{"compound": "O⁺ elimination from WO2Br⁺ in vacuum to yield WOBr", "method": "ωB97M-V//ωB97X-D3(BJ)", "remark": "not checked against measurements", "dissociation energy at 0 K [eV]": 11.31}
{"compound": "gas-phase dissociation AlMe2Br⁻ → AlMe2⁻ + Br", "method": "ωB97M-V//ωB97X-D3(BJ)", "remark": "not checked against measurements", "dissociation energy at 0 K [eV]": 3.98}
{"compound": "gas-phase dissociation SiH2(PMe3)⁻ (in loosely held pieces) → SiH(PMe3)⁻ + H", "method": "ωB97M-V//ωB97X-D3(BJ)", "remark": "not checked against measurements; the ion is at best metastable; a dipole-bound anion wouldn't show in this basis", "dissociation energy at 0 K [eV]": 2.46}
{"compound": "gas-phase dissociation pyrrolidine⁺ → C4H8N (SMILES [CH]1CCCN1) + H⁺", "method": "ωB97M-V//ωB97X-D3(BJ)", "remark": "not checked against measurements", "dissociation energy at 0 K [eV]": 9.37}
{"compound": "the gas-phase dissociation FeF(CO)4⁺ → FeF(CO)3 + CO⁺", "method": "ωB97M-V//ωB97X-D3(BJ)", "remark": "not checked against measurements; far from the other functionals; a ground state's spin is unsure", "dissociation energy at 0 K [eV]": 7.34}
{"compound": "fragmentation of gaseous SiF2(NCO)⁺ to SiF(NCO)⁺ and a neutral F atom", "method": "ωB97M-V//ωB97X-D3(BJ)", "remark": "not checked against measurements", "dissociation energy at 0 K [eV]": 6.15}
{"compound": "gas-phase dissociation RhCp(CO)(py)⁺ → Rh(CO)(py)⁺ + Cp", "system": "py: pyridine", "method": "ωB97M-V//ωB97X-D3(BJ)", "remark": "not checked against measurements; a ground state's spin is unsure", "dissociation energy at 0 K [eV]": 3.45}
{"compound": "the gas-phase dissociation InHI2⁻ → InHI⁻ + I", "method": "ωB97M-V//ωB97X-D3(BJ)", "remark": "not checked against measurements", "dissociation energy at 0 K [eV]": 2.27}
{"compound": "Cl⁺ elimination from ZrCl2(OH)⁺ in vacuum to yield ZrCl(OH)", "method": "ωB97M-V//ωB97X-D3(BJ)", "remark": "not checked against measurements; a ground state's spin is unsure", "dissociation energy at 0 K [eV]": 10.97}
{"compound": "the gas-phase dissociation FeCpH(CO)⁻ → FeCpH⁻ + CO", "method": "ωB97M-V//ωB97X-D3(BJ)", "remark": "not checked against measurements; far from the other functionals", "dissociation energy at 0 K [eV]": 0.86}
{"compound": "Cl⁻ + InI2 dissociation channel of isolated InClI2⁻", "method": "ωB97M-V//ωB97X-D3(BJ)", "remark": "not checked against measurements", "dissociation energy at 0 K [eV]": 2.49}
{"compound": "the gas-phase dissociation TeMe(vinyl)⁺ → TeMe + C2H3⁺", "method": "ωB97M-V//ωB97X-D3(BJ)", "remark": "not checked against measurements", "dissociation energy at 0 K [eV]": 3.36}
{"compound": "anion fragmentation (C4H2⁻ → CHCC + CH⁻, gas phase)", "system": "parent molecule: butadiyne", "method": "ωB97M-V//ωB97X-D3(BJ)", "remark": "not checked against measurements; the ion is at best metastable", "dissociation energy at 0 K [eV]": 7.09}
{"compound": "gas-phase dissociation InMe2(tBu)⁺ → InMe2⁺ + tBu", "method": "ωB97M-V//ωB97X-D3(BJ)", "remark": "not checked against measurements", "dissociation energy at 0 K [eV]": 0.99}
{"compound": "fragmentation of gaseous BH3(NH3)⁺ to BH2(NH3)⁺ and a neutral H atom", "method": "ωB97M-V//ωB97X-D3(BJ)", "remark": "not checked against measurements", "dissociation energy at 0 K [eV]": 0.77}
{"compound": "the gas-phase dissociation MoCl4(NH2)⁻ → MoCl4 + NH2⁻", "method": "ωB97M-V//ωB97X-D3(BJ)", "remark": "not checked against measurements", "dissociation energy at 0 K [eV]": 5.30}
{"compound": "gas-phase unimolecular decomposition of the Ni(CO)2(NH3) cation to the Ni(CO)2 cation and neutral NH3", "method": "ωB97M-V//ωB97X-D3(BJ)", "remark": "not checked against measurements; unsure, as CCSD(T) disagrees; the double hybrid and the other functionals disagree", "dissociation energy at 0 K [eV]": 1.78}
{"compound": "gas-phase dissociation Zn(allyl)Cl⁻ → Zn(allyl)⁻ + Cl", "method": "ωB97M-V//ωB97X-D3(BJ)", "remark": "not checked against measurements", "dissociation energy at 0 K [eV]": 3.86}
{"compound": "the gas-phase dissociation AgCl(PMe3)⁻ → AgCl⁻ + PMe3", "method": "ωB97M-V//ωB97X-D3(BJ)", "remark": "not checked against measurements; the ion is at best metastable; a dipole-bound anion wouldn't show in this basis", "dissociation energy at 0 K [eV]": 0.23}
{"compound": "anion fragmentation (Si(SiH3)Cl⁻ → SiCl + SiH3⁻, gas phase)", "method": "ωB97M-V//ωB97X-D3(BJ)", "remark": "not checked against measurements", "dissociation energy at 0 K [eV]": 2.59}
{"compound": "the gas-phase dissociation Ta(NEt)H3⁻ → Ta(NEt)H2⁻ + H", "method": "ωB97M-V//ωB97X-D3(BJ)", "remark": "not checked against measurements; a ground state's spin is unsure", "dissociation energy at 0 K [eV]": 3.36}
{"compound": "the gas-phase dissociation NHiPr⁺ (rearranged) → MeCH=NH⁺ + CH3", "system": "parent molecule: isopropylaminyl radical", "method": "ωB97M-V//ωB97X-D3(BJ)", "remark": "not checked against measurements", "dissociation energy at 0 K [eV]": 5.32}
{"compound": "fragmentation of gaseous ReOCl2⁺ to ReCl2⁺ and a neutral O atom", "method": "ωB97M-V//ωB97X-D3(BJ)", "remark": "not checked against measurements; a ground state's spin is unsure", "dissociation energy at 0 K [eV]": 6.14}
{"compound": "Cl⁻ + TiCl(OH) dissociation channel of isolated TiCl2(OH)⁻", "method": "ωB97M-V//ωB97X-D3(BJ)", "remark": "not checked against measurements; a structure keeps a stray imaginary mode", "dissociation energy at 0 K [eV]": 2.51}
{"compound": "gas-phase dissociation ZnEt(OH)⁺ → ZnEt + OH⁺", "method": "ωB97M-V//ωB97X-D3(BJ)", "remark": "not checked against measurements", "dissociation energy at 0 K [eV]": 7.95}
{"compound": "the gas-phase dissociation SnH3(tBu)⁺ → SnH3 + tBu⁺", "method": "ωB97M-V//ωB97X-D3(BJ)", "remark": "not checked against measurements", "dissociation energy at 0 K [eV]": 0.90}
{"compound": "gas-phase dissociation ZnH(OiPr)⁺ → ZnH + OiPr⁺ (rearranged)", "method": "ωB97M-V//ωB97X-D3(BJ)", "remark": "not checked against measurements; unsure, as CCSD(T) disagrees", "dissociation energy at 0 K [eV]": 0.33}
{"compound": "O⁺ elimination from BOBr⁺ in vacuum to yield BBr", "method": "ωB97M-V//ωB97X-D3(BJ)", "remark": "not checked against measurements; unsure, as CCSD(T) disagrees", "dissociation energy at 0 K [eV]": 10.07}
{"compound": "the gas-phase dissociation La(OH)⁺ → La + OH⁺", "method": "ωB97M-V//ωB97X-D3(BJ)", "remark": "not checked against measurements; an atom's spin-orbit lowering may be too small", "dissociation energy at 0 K [eV]": 13.03}
{"compound": "gas-phase fragmentation reaction [NiCl2(NH3)]⁺ → [NH3]⁺ + NiCl2", "method": "ωB97M-V//ωB97X-D3(BJ)", "remark": "not checked against measurements; a ground state's spin is unsure; spin-contaminated", "dissociation energy at 0 K [eV]": 1.42}
{"compound": "gas-phase dissociation AlMe2(nBu)⁻ → AlMe2 + nBu⁻", "method": "ωB97M-V//ωB97X-D3(BJ)", "remark": "not checked against measurements; the ion is at best metastable", "dissociation energy at 0 K [eV]": 3.34}
{"compound": "unimolecular decomposition of isolated Ti(OH)⁻ to OH⁻ and atomic Ti", "method": "ωB97M-V//ωB97X-D3(BJ)", "remark": "not checked against measurements; a ground state's spin is unsure", "dissociation energy at 0 K [eV]": 3.46}